Calculated properties

R3m-phase InGaZnO4 doped on the In site at W/(W + In) = 25 at.% (3.1×10²¹ W atoms/cm³), non-SOC calculation, crystal with distinct Ga and Zn layers, ordered array of charge-neutral dopants, undoped lattice constants from r2SCAN; TASK on r²SCAN geometries (remark: not checked against measurements; dopant states pin the Fermi level, so the carrier count is an estimate); theoretical mean energy of the majority-spin W d level in the gap (above the valence band edge): 2.92 eV; theoretical bottom of the majority-spin W d level in the gap (above the valence band edge): 2.50 eV; theoretical top of the majority-spin W d level in the gap (above the valence band edge): 3.19 eV; filling of the majority-spin W d level in the gap: 99 %; share on W of the majority-spin W d level in the gap: 79 %
SnO2 (P42/mnm) with W on 3.12% of the Sn sites (8.6×10²⁰ cm⁻³), periodic array of neutral dopants, at the undoped r2SCAN lattice, no spin-orbit coupling; r2SCAN (remark: not checked against measurements); theoretical mean energy of the majority-spin W d level in the gap (above the valence band edge): 1.57 eV; theoretical bottom of the majority-spin W d level in the gap (above the valence band edge): 1.55 eV; theoretical top of the majority-spin W d level in the gap (above the valence band edge): 1.58 eV; filling of the majority-spin W d level in the gap: 100 %; share on W of the majority-spin W d level in the gap: 70 %